Cu native-oxide surrogate, Cu2O(100) with 5.6 bridging OH per square nanometer, reaction Ru(PhEt)(Et-chd) → C16H21Ru* + H* (by C-H scission; Ru(PhEt)(Et-chd) = (1-ethyl-1,4-cyclohexadiene)(ethylbenzene)ruthenium), lateral cell area 1.43 nm², under 10 Pa of gas
functional: transition-state theory on optB88-vdW//r²SCAN+rVV10
remark: r2SCAN+rVV10 missed its lab check on sticking probabilities; a by-product's leaving isn't counted; a lower path may exist; crowded by its periodic images; the product can fall back, so it assumes a further step that takes 1 s; with estimated vibrations
log10 of the site-normalised net rate (s⁻¹) at 150 °C, parallel reactions not considered: -18.8
log10 of the site-normalised net rate (s⁻¹) at 250 °C, parallel reactions not considered: -18.2
log10 of the site-normalised net rate (s⁻¹) at 350 °C, parallel reactions not considered: -17.9
log10 of the site-normalised net rate (s⁻¹) at 450 °C, parallel reactions not considered: -17.6

a-HfO2 with a surface OH coverage of 6.7 per nm², reaction O-H* + Hf(MeCp)2Me2 → O-Hf(MeCp)2Me* + CH4 (Hf(MeCp)2Me2 = dimethylbis(methylcyclopentadienyl)hafnium) at a full inhibitor layer of (dimethylamino)trimethylsilane (bound by SiMe3(NMe2) + H* → SiC3H9* + C2H7N; 2.5 per nm²), lateral cell area 1.19 nm², under 10 Pa of gas
functional: transition-state theory on rev-vdW-DF2//r²SCAN+rVV10
remark: not checked against measurements; a surface atom is drawn up, over an unknown barrier; an unconfirmed saddle; one patch of a glass that a learned potential made; with estimated vibrations
log10 of the site-normalised net rate (s⁻¹) at 150 °C, parallel reactions not considered: -23.5
log10 of the site-normalised net rate (s⁻¹) at 250 °C, parallel reactions not considered: -19.7
log10 of the site-normalised net rate (s⁻¹) at 350 °C, parallel reactions not considered: -17.0

a-SiO2 with a surface OH coverage of 4.1 per nm², reaction O-[C3H9Si]* + Zr(NMe2)4 → O-Zr(NMe2)3* + [C3H9Si]NMe2 (Zr(NMe2)4 = tetrakis(dimethylamido)zirconium) at a full inhibitor layer of (dimethylamino)trimethylsilane (bound by SiMe3(NMe2) + H* → SiC3H9* + C2H7N; 2.8 per nm²), lateral cell area 1.45 nm², under 10 Pa of gas
functional: transition-state theory on ωB97M-V//r²SCAN+rVV10
remark: not checked against measurements; one patch of a glass that a learned potential made; the slab has a lower form; with estimated vibrations
log10 of the site-normalised net rate (s⁻¹) at 150 °C, parallel reactions not considered: -22.9
log10 of the site-normalised net rate (s⁻¹) at 250 °C, parallel reactions not considered: -19.7
log10 of the site-normalised net rate (s⁻¹) at 350 °C, parallel reactions not considered: -17.6

bare Ru(0001), reaction [C3H9OSi]* + Hf(NMe2)4 → NMe2* + [C3H9OSi]Hf(NMe2)3* (Hf(NMe2)4 = tetrakis(dimethylamido)hafnium) at a full inhibitor layer of methoxytrimethylsilane (bound by SiMe3(OMe) → SiC4H11O* + ½ H2; 2.5 per nm²), 1.57 nm² cell, gas at 10 Pa
functional: transition-state theory on rev-vdW-DF2//r²SCAN+rVV10
remark: not checked against measurements; from a constrained structure, not a true saddle; the product can fall back, so it assumes a further step that takes 1 s; with estimated vibrations
log10 of the site-normalised net rate (s⁻¹) at 150 °C, parallel reactions not considered: -24.3
log10 of the site-normalised net rate (s⁻¹) at 250 °C, parallel reactions not considered: -23.5
log10 of the site-normalised net rate (s⁻¹) at 350 °C, parallel reactions not considered: -22.9

a-Al2O3 with a surface OH coverage of 7.2 per nm², reaction ethanedithiol → C2H5S2* + H* (by S-H scission; ethanedithiol = 1,2-ethanedithiol), lateral cell area 1.11 nm², under 10 Pa of gas
functional: transition-state theory on HSE06-D3(BJ)//r²SCAN+rVV10
remark: r2SCAN+rVV10 missed its lab check on sticking probabilities; one patch of a glass that a learned potential made; the product can fall back, so it assumes a further step that takes 1 s; the slab has a lower form; with estimated vibrations
log10 of the site-normalised net rate (s⁻¹) at 150 °C, parallel reactions not considered: -5.3
log10 of the site-normalised net rate (s⁻¹) at 250 °C, parallel reactions not considered: -7.3
log10 of the site-normalised net rate (s⁻¹) at 350 °C, parallel reactions not considered: -8.6
log10 of the site-normalised net rate (s⁻¹) at 450 °C, parallel reactions not considered: -9.6

clean (111) surface of copper, reaction H2 → H* + H*, lateral cell area 0.88 nm², under 10 Pa of gas
functional: transition-state theory on rev-vdW-DF2//r²SCAN+rVV10
remark: r2SCAN+rVV10 missed its lab check on barriers; assumes that the H is carried off
log10 of the site-normalised net rate (s⁻¹) at 150 °C, parallel reactions not considered: -2.7
log10 of the site-normalised net rate (s⁻¹) at 250 °C, parallel reactions not considered: -1.6
log10 of the site-normalised net rate (s⁻¹) at 350 °C, parallel reactions not considered: -0.8
log10 of the site-normalised net rate (s⁻¹) at 450 °C, parallel reactions not considered: -0.2

clean (110) surface of molybdenum, reaction MoCl5 → MoCl5* (between the inhibitors) at a full inhibitor layer of 1-hexyne (bound by BuCCH → C6H9* + ½ H2; 5.9 per nm²), less one molecule per cell,, lateral cell area 1.54 nm², under 10 Pa of gas
functional: transition-state theory on rev-vdW-DF2//r²SCAN+rVV10
remark: not checked against measurements; from a constrained structure, not a true saddle; the adsorbed precursor is ionized, so this holds only at about one per cell; the product can fall back, so it assumes a further step that takes 1 s; the top may be a constrained point on the way into the layer; with estimated vibrations
log10 of the site-normalised net rate (s⁻¹) at 250 °C, parallel reactions not considered: -1.0
log10 of the site-normalised net rate (s⁻¹) at 400 °C, parallel reactions not considered: -3.9
log10 of the site-normalised net rate (s⁻¹) at 550 °C, parallel reactions not considered: -5.8

bare TiN(100), reaction [C4H7O]* + MoOCl4 → Cl* + [C4H7O]MoOCl3* at a full inhibitor layer of butanal (bound by butanal → C4H7O* + ½ H2; 5.6 per nm²), 1.78 nm² cell, gas at 10 Pa
functional: transition-state theory on rev-vdW-DF2//r²SCAN+rVV10
remark: not checked against measurements; each molecule is taken to wait as the bound ion; no saddle was found; the adsorbed precursor is ionized, so this holds only at about one per cell; the product can fall back, so it assumes a further step that takes 1 s; the products lie above the transition state; with estimated vibrations
log10 of the site-normalised net rate (s⁻¹) at 250 °C, parallel reactions not considered: -12.4
log10 of the site-normalised net rate (s⁻¹) at 400 °C, parallel reactions not considered: -12.9
log10 of the site-normalised net rate (s⁻¹) at 550 °C, parallel reactions not considered: -13.3

bare W(110), reaction MoOCl4 → MoOCl3* + Cl* at a full inhibitor layer of bis(dimethylamino)dimethylsilane (bound by SiMe2(NMe2)2 → SiC4H12N* + C2H6N*; 1.3 per nm²), less one molecule per cell,, 1.48 nm² cell, gas at 10 Pa
functional: transition-state theory on rev-vdW-DF2//r²SCAN+rVV10
remark: not checked against measurements; an upper limit; its electronic state is in doubt; with estimated vibrations
log10 of the site-normalised net rate (s⁻¹) at 250 °C, parallel reactions not considered: 4.2
log10 of the site-normalised net rate (s⁻¹) at 400 °C, parallel reactions not considered: 4.1
log10 of the site-normalised net rate (s⁻¹) at 550 °C, parallel reactions not considered: 4.1

amorphous Si3N4 film surface with NH2 and NH site densities of 4.3 and 4.3 nm⁻², respectively, reaction N-H* + RuCp2 → N-Ru(C5H5)* + CpH (RuCp2 = bis(cyclopentadienyl)ruthenium) at a full inhibitor layer of acetylacetone (enol) (bound by Hacac + NH2* → C5H7O2* + NH3; 3.4 per nm²), lateral cell area 1.16 nm², under 10 Pa of gas
functional: transition-state theory on HSE06-D3(BJ)//r²SCAN+rVV10
remark: not checked against measurements; from a constrained structure, not a true saddle; its edge-sharing tetrahedra may be unusually reactive; one patch of a glass that a learned potential made; the final products' energy is unknown; the slab has a lower form; with estimated vibrations
log10 of the site-normalised net rate (s⁻¹) at 150 °C, parallel reactions not considered: -70.5
log10 of the site-normalised net rate (s⁻¹) at 250 °C, parallel reactions not considered: -57.2
log10 of the site-normalised net rate (s⁻¹) at 350 °C, parallel reactions not considered: -48.1

H-terminated Si0.5Ge0.5(100)-(2×1) (one H per dimer atom), reaction Si-H* + HfCl4 → Si-Cl* + HfHCl3, lateral cell area 1.22 nm², under 10 Pa of gas
functional: transition-state theory on HSE06-D3(BJ)//r²SCAN+rVV10
remark: r2SCAN+rVV10 missed its lab check on sticking probabilities; one random arrangement of the alloy
log10 of the site-normalised net rate (s⁻¹) at 150 °C, parallel reactions not considered: -7.6
log10 of the site-normalised net rate (s⁻¹) at 250 °C, parallel reactions not considered: -5.3
log10 of the site-normalised net rate (s⁻¹) at 350 °C, parallel reactions not considered: -4.2
log10 of the site-normalised net rate (s⁻¹) at 450 °C, parallel reactions not considered: -3.5

Si(100)-(2×1), with one H on each dimer atom, carrying the product of Si-H* + MoCl5 → Si-MoCl4* + HCl, reaction MoCl4* + H2 → MoHCl3* + HCl, lateral cell area 1.18 nm², under 10 Pa of gas
functional: transition-state theory on HSE06-D3(BJ)//r²SCAN+rVV10
remark: not checked against measurements
log10 of the site-normalised net rate (s⁻¹) at 150 °C, parallel reactions not considered: -6.1
log10 of the site-normalised net rate (s⁻¹) at 250 °C, parallel reactions not considered: -4.4
log10 of the site-normalised net rate (s⁻¹) at 350 °C, parallel reactions not considered: -3.3
log10 of the site-normalised net rate (s⁻¹) at 450 °C, parallel reactions not considered: -2.5

amorphous WO3 with 4.1 OH per nm² (a model of tungsten's native oxide), reaction [C4H10O3P]* + Ru(tmm)(CO)3 → [C4H10O3P]Ru(tmm)(CO)2* + CO (Ru(tmm)(CO)3 = tricarbonyl(trimethylenemethane)ruthenium) at a full inhibitor layer of butylphosphonic acid (bound by BuPO3H2 + OH* → PC4H10O3* + H2O; 1.4 per nm²), 1.46 nm² cell, gas at 10 Pa
functional: transition-state theory on rev-vdW-DF2//r²SCAN+rVV10
remark: not checked against measurements; a structure isn't fully relaxed; from a constrained structure, not a true saddle; its electronic state is in doubt; may be too low, as electrons probably enter the slab's coarsely sampled conduction band; one patch of a glass that a learned potential made; with estimated vibrations
log10 of the site-normalised net rate (s⁻¹) at 150 °C, parallel reactions not considered: -18.9
log10 of the site-normalised net rate (s⁻¹) at 250 °C, parallel reactions not considered: -15.5
log10 of the site-normalised net rate (s⁻¹) at 350 °C, parallel reactions not considered: -13.2

a-Ta2O5 with a surface OH coverage of 4.7 per nm², reaction O-[C5H13O2Si]* + Ru(EtCp)2 → O-Ru(EtCp)* + [C5H13O2Si]EtCp (Ru(EtCp)2 = bis(ethylcyclopentadienyl)ruthenium) at a full inhibitor layer of trimethoxy(propyl)silane (bound by Si(nPr)(OMe)3 + H* → SiC5H13O2* + CH4O; 1.6 per nm²), less one molecule per cell,, lateral cell area 1.27 nm², under 10 Pa of gas
functional: transition-state theory on r²SCAN+rVV10
remark: not checked against measurements; from a constrained structure, not a true saddle; one patch of a glass that a learned potential made; the final products' energy is unknown; the slab has a lower form; with estimated vibrations
log10 of the site-normalised net rate (s⁻¹) at 150 °C, parallel reactions not considered: -54.0
log10 of the site-normalised net rate (s⁻¹) at 250 °C, parallel reactions not considered: -44.1
log10 of the site-normalised net rate (s⁻¹) at 350 °C, parallel reactions not considered: -37.4

AlN(0001), with NH2 on three in four of the top Al atoms and NH3 on the rest, carrying the product of N-H* + Mo(NtBu)2(NMe2)2 → N-Mo(NtBu)2(NMe2)* + HNMe2, reaction Mo(NtBu)2(NMe2)* + H2 → MoH(NtBu)2* + HNMe2, lateral cell area 1.00 nm², under 10 Pa of gas
functional: transition-state theory on r²SCAN+rVV10
remark: not checked against measurements; the adsorbed and transition states count from slightly different forms of the surface; the polar slab has an unscreened field; the precursor's own reaction is doubtful; the reference surface relaxed to a lower form
log10 of the site-normalised net rate (s⁻¹) at 150 °C, parallel reactions not considered: -17.0
log10 of the site-normalised net rate (s⁻¹) at 250 °C, parallel reactions not considered: -13.3
log10 of the site-normalised net rate (s⁻¹) at 350 °C, parallel reactions not considered: -10.7
log10 of the site-normalised net rate (s⁻¹) at 450 °C, parallel reactions not considered: -8.9